Crystal; Symmetry; System; Theory; Remark; Result
amorphous In-Zn-O with In:Zn = 1:2; -; "In atom (bonded to 5 O; to 6 O without the defect; 2.37 Å from the defect) at an O vacancy (charge 0; the missing O was bonded to 2 In and 2 Zn; nearest metals In at 2.0 Å, Zn at 2.0 Å, Zn at 2.1 Å, In at 2.4 Å and Zn at 3.4 Å)"; HSE06 on r2SCAN geometries; "such values missed their lab check, which had only other elements; a learned potential made the glass; it may ionize in a larger cell"; indium-115 quadrupolar coupling C_Q -285 MHz
amorphous In-Ga-O with In:Ga = 1:1; -; "O atom (bonded to 2 In and 2 Ga; 3.56 Å from the defect) at interstitial H (charge -1; as a hydroxyl; nearest metals Ga at 2.4 Å, Ga at 2.4 Å, Ga at 2.6 Å, In at 2.9 Å and In at 3.1 Å)"; HSE06 on r2SCAN geometries; "such values missed their lab check; a learned potential made the glass; it may ionize in a larger cell; metals trap two of the electrons, and in HSE06 such forms are almost never as stable as charge +1; includes a lasting rearrangement of the glass"; ¹⁷O quadrupolar coupling constant C_Q 4.03 MHz
polycrystalline fluorite CoSi2 interconnect line with a 2 nm nonconducting liner; -; trench twice as deep as wide, 295 K, diffuse walls, grains as long as the conductor is wide; r2SCAN + a Boltzmann-Landauer line model; "not checked against measurements; some of the line model's inputs missed their lab checks; the grain boundaries' resistance may not be converged; a grain boundary is taken without spin, though a magnetic state lies lower; the grain boundaries' resistance may depend on the cell"; "normalized line resistance R/L for a 10 nm trench width 5350 Ω/μm; normalized line resistance R/L for a 15 nm trench width 1160 Ω/μm; normalized line resistance R/L for a 20 nm trench width 448 Ω/μm; normalized line resistance R/L for a 50 nm trench width 33.6 Ω/μm"
bare RuAl(110); -; "C atom (bonded to H and 2 C, and to Ru of the surface; one of 2 alike) of intact adsorbed (2,4-dimethylpentadienyl)(ethylcyclopentadienyl)ruthenium, coverage 1.00 per nm²"; RPBE ΔSCF on r2SCAN+rVV10 geometries; "not checked against measurements; partly dissociated, with a bond stretched by over 18%"; core-level C 1s binding-energy shift (relative to C bonded to H, 2 C and Ru in gaseous Ru(EtCp)(dmpd), 1.42, 1.43 and 2.20 Å from its heavy neighbours, after adding the adsorbate-free surface's work function) -0.97 eV
monoclinic P21/c HfO2 with 12.5% cation-site In doping and 3.12% of O sites vacant for charge compensation; -; stress-free, one quasi-random Hf28In4O62 cell; r2SCAN+rVV10; not checked against measurements; "shortest edge length of the pseudo-cubic unit cell 5.128 Å; pseudocubic lattice parameter b_pc, with a_pc ≤ b_pc ≤ c_pc 5.165 Å; pseudocubic long-axis length 5.294 Å"
a-MoO3 surface (4.1 OH nm⁻²) representing the native oxide of molybdenum; -; "H2O adsorbed on a full inhibitor layer of acetylacetone (enol) (bound by Hacac + OH* → C5H7O2* + H2O; 4.1 per nm²), 1.46 nm² cell"; ωB97M-V//r2SCAN+rVV10; "r2SCAN+rVV10 missed its lab check on layers' densities and losses; includes a rearrangement of the surface; one patch of a glass that a learned potential made; the inhibitor has turned some surface atoms into loose molecules, and may etch"; energy change on adsorption of the intact molecule (negative if bound) -0.97 eV
pristine GaN (10-10) facet; -; "C atom (in C5H7O2; bonded to O and 2 C; one of 2 alike) of reacted acetylacetone (enol) (split into C5H7O2 (on Ga) and H (on N)), coverage 1.01 per nm²"; r2SCAN ΔSCF on r2SCAN+rVV10 geometries; "not checked against measurements; other products may be lower"; initial-state part of the C 1s shift (relative to C bonded to O and 2 C in gaseous Hacac, 1.31, 1.38 and 1.49 Å from its heavy neighbours) 0.71 eV
a free-standing (001) film of 6 cation layers cut from monoclinic (P21/c) Hf0.5Zr0.5O2; -; Hf and Zr in alternate planes, with 2 NH3 taken up on each face per 27 Å² cell; r2SCAN+rVV10; "not checked against measurements; sensitive to the arrangement of H; the k-mesh can miss a band edge"; "depth of the valence band maximum below the higher of the two surface vacuum levels 4.40 eV; depth of the valence band maximum below the lower of the two surface vacuum levels 4.23 eV"
fluorinated rutile SnO2(110), with 9.3 F per nm²; -; reaction Sn(CH3)* + F* + Al(CH3)3(g) → Sn(CH3)2* + AlF(CH3)2(g) at a top Sn atom (originally bonded to 5 O and 1 F), 1.29 nm² cell; ωB97M-V//r2SCAN+rVV10; "not checked against measurements; a state may be metastable; sensitive to the slab's thickness"; ΔE_rxn for the ligand-uptake step 1.33 eV
Se vacancy with added 2 F near the interface of amorphous HfO2 on monolayer WSe2; -; 1.6 Å into the monolayer WSe2 from interface 1; HISS; "one site in one model; the same calculation in HSE06 missed its lab check"; "CTL (0/-1) referenced to the VBM of single-layer WSe2 0.93 eV; CTL (-1/-2) referenced to the VBM of single-layer WSe2 1.71 eV"
gaseous TaI3; -; name: tantalum triiodide; PBE0-D3(BJ)//ωB97X-D3(BJ); "not checked against measurements; a ground state's spin is unsure; probably a little low, as the bonds to iodine come out too short"; vertical electron affinity 1.77 eV
tetragonal (P42/nmc) ZrO2 with In on 3.12% of the cation sites and Ta on 3.12% of the cation sites; -; stress-free, one quasi-random Zr30InTaO64 cell; DFT-LDA; "the same calculation in r2SCAN+rVV10 missed its lab check; functionals disagree widely"; "average clamped static dielectric constant 46.5; smallest principal component of the clamped static dielectric tensor 20.3; intermediate principal static dielectric constant at constant strain 59.0; highest principal static relative permittivity at constant strain 60.2"
amorphous InGaZnO4 with a low mass density of 5.24 g cm⁻³; -; "H atom (neighbours Ga at 1.58 Å (which has 3 O); nearest O at 2.77 and 2.84 Å) at an O vacancy holding one H (charge +1; as H on metal; the missing O was bonded to 1 In, 1 Ga and 1 Zn; nearest metals Ga at 1.5 Å, Zn at 2.4 Å, In at 3.3 Å, Zn at 3.4 Å and Zn at 3.4 Å)"; DFT (r2SCAN); "such values missed their lab check, which had only other elements; a learned potential made the glass"; "²H quadrupole coupling constant C_Q 0.068 MHz; asymmetry η_Q of the quadrupole coupling tensor 0.11"
dissociative (e,2e) reaction of gas-phase SiFCl2I leading to neutral SiFCl2 and the I⁺ ion; -; -; PBE0-D3(BJ)//ωB97X-D3(BJ); not checked against measurements; thermodynamic threshold energy at 0 K 13.52 eV
β-Si3N4; P63/m; yttrium at the silicon position (Y_Si), charge 0, spin 1/2, about Cs symmetry, nucleus: Y with 5 N at 2.08 to 2.84 Å, part of the defect, 2.17 Å from the atom with the most spin; DD-PBE0 on HSE06 geometries; -; spin density integrated over the atom's Voronoi cell -0.006 electrons
hexagonal TaSi2; P6222; randomly distributed Ta vacancies, 3.2 per 100 lattice sites, or 10% of the Ta sites; DFT (PBEsol); -; "typical Ta–Ta NN distance 3.19 Å; typical nearest-neighbor distance from Ta to Si 2.59 Å; typical Si–Si NN distance 2.54 Å"